DFT results

compound & space group & system & functional & remark & result \\
\hline
4H-silicon carbide & P6$_3$mc, hexagonal & (P$_{Si}$–C$_{Si}$) defect complex, Si(k) and Si(k) sites, total magnetization 0 μ_B (q = +1) and 1 μ_B (q = 0) & r2SCAN & one charge is never the lowest (negative U); such energies were too low in their lab check & vertical photoionization energy for electron emission from charge state 0 1.21 eV; E$_{em}$^vert (h⁺ capture, initial q = 0) 1.40 eV \\
bixbyite indium oxide & - & (V$_{O}$–Ti$_{In}$) defect complex, In site, CN = 6 (O), d$_{avg}$ = 2.19 Å, M = 1 μB (q = +2), 0 μB (q = +1), metastable at q = +1 & DD-r2SCAN & a lower state was found; one charge is never the lowest (negative U); the pair isn't bound at some charges; such values missed their lab check & vertical photoionization energy for electron emission from charge state +1 1.14 eV \\
monoclinic HfO2 & P21/c & Ba on Hf's site next to interstitial H, net spin 0 μB at charge +1 and 1 μB at charge 0 & HISS & a lower electronic state was found; one charge is never the lowest (negative U); the host also self-traps holes; such values missed their lab check & Franck-Condon photoionization energy for hole release from charge +1 6.48 eV \\
β-Ga2O3 & C2/m & vanadium (V, which isn't a vacancy) on Ga's site, on the Ga site with 6 O neighbours at a mean 2.00 Å, net spin 0 μB at charge +2 and 1 μB at charge +1, in a metastable form at charge +2 & HSE06 & the host also self-traps holes; such energies were too low in their lab check & Franck-Condon photoionization energy for hole release from charge +2 2.27 eV \\
beta-silicon nitride & - & (V$_{N}$–O$_{N}$) defect complex, 3-fold Si-coordinated N site (mean distance 1.73 Å) and 3-fold Si-coordinated N site (mean distance 1.74 Å), total magnetic moment 0 μB for q = -2 and 1 μB for q = -3 & HSE06 & such energies were too low in their lab check & vertical photoionization energy for electron emission from charge state -3 1.66 eV; E$_{em}$^vert (h⁺ capture, initial q = -3) 4.10 eV \\
anatase TiO2 & I41/amd & Co on Ti's site, net spin 3 μB at charge 0 and 4 μB at charge -1, in a metastable form at charge 0 & HSE06 & the same atoms are lower as another defect; a lower electronic state was found; the host also self-traps holes; such energies were too low in their lab check & Franck-Condon photoionization energy for hole release from charge 0 2.02 eV \\
silicon-I & - & (F$_{i}$–Sn$_{Si}$) defect complex, overall spin moment 0 μB when the defect charge is +1, 1 μB when it is 0, metastable arrangement when it is +1 & HSE06 & it has rearranged away from the named sites; one charge is never the lowest (negative U); the pair isn't bound at some charges; such energies were too low in their lab check & vertical photoionization energy for electron emission from charge state 0 0.29 eV; E$_{em}$^vert (h⁺ capture, initial q = 0) 0.85 eV \\
cubic boron arsenide & - & substitutional vanadium on the B site, overall spin moment 2 μB when the defect charge is 0, 3 μB when it is -1, metastable arrangement when it is -1 & DD-r2SCAN & such values missed their lab check & vertical photoionization energy for electron emission from charge state -1 0.46 eV; E$_{em}$^vert (h⁺ capture, initial q = -1) 1.42 eV; Franck-Condon photoionization energy for hole release from charge 0 1.87 eV \\
C & Fd-3m & Mg on C's site next to interstitial H, net spin 2 μB at charge +1 and 1 μB at charge 0 & r2SCAN & such energies were too low in their lab check & vertical photoionization energy for electron emission from charge state 0 3.74 eV; E$_{em}$^vert (h⁺ capture, initial q = 0) 0.62 eV \\
monoclinic zirconia & - & Fe$_{Zr}$ center, overall spin moment 6 μB when the defect charge is +2, 5 μB when it is +1 & DD-r2SCAN & the host also self-traps holes; such values missed their lab check & Franck-Condon photoionization energy for hole release from charge +2 2.09 eV \\
sapphire (alumina) & - & W$_{i}$ center, overall spin moment 0 μB when the defect charge is 0, 1 μB when it is -1 & r2SCAN & a lower electronic state was found; one charge is never the lowest (negative U); such energies were too low in their lab check & vertical photoionization energy for electron emission from charge state -1 3.60 eV; E$_{em}$^vert (h⁺ capture, initial q = -1) 3.55 eV \\
wurtzite aluminum nitride & P6$_3$mc, hexagonal & (V$_{N}$–B$_{Al}$) defect complex, overall spin moment 1 μB when the defect charge is 0, 0 μB when it is -1 & DD-r2SCAN & a lower electronic state was found; such values missed their lab check & vertical photoionization energy for electron emission from charge state -1 3.18 eV; E$_{em}$^vert (h⁺ capture, initial q = -1) 3.47 eV \\
zincblende gallium arsenide & F-43m, cubic & Cl$_{As}$ center, overall spin moment 0 μB when the defect charge is +2, 1 μB when it is +1 & DD-r2SCAN & one charge is never the lowest (negative U); such values missed their lab check & vertical photoionization energy for electron emission from charge state +1 0.65 eV; E$_{em}$^vert (h⁺ capture, initial q = +1) 0.69 eV \\
cubic BN (boron nitride) & F-43m, cubic & C$_{B}$ center, overall spin moment 1 μB when the defect charge is 0, 0 μB when it is -1 & HISS & one charge is never the lowest (negative U); such values missed their lab check & vertical photoionization energy for electron emission from charge state -1 4.66 eV; E$_{em}$^vert (h⁺ capture, initial q = -1) 1.99 eV \\
alpha-quartz silica & - & B$_{i}$ center, overall spin moment 0 μB when the defect charge is -1, 1 μB when it is -2, metastable arrangement when it is -2 & HSE06 & such energies were too low in their lab check & vertical photoionization energy for electron emission from charge state -2 1.58 eV; E$_{em}$^vert (h⁺ capture, initial q = -2) 6.24 eV \\